crystal  system  functional  remark  energy change on moving the solute from a substitutional site in bulk CuAl2 to the segregation site [eV]
Al-site Ta at the symmetric tilt grain boundary with (101) boundary plane and [010] tilt axis in θ-CuAl2  solute on the Al site 1.6 Å away from the interface plane, boundary area of 0.92 nm² per solute atom  DFT-r2SCAN  not checked against measurements; a lower structure of the clean boundary exists  -0.14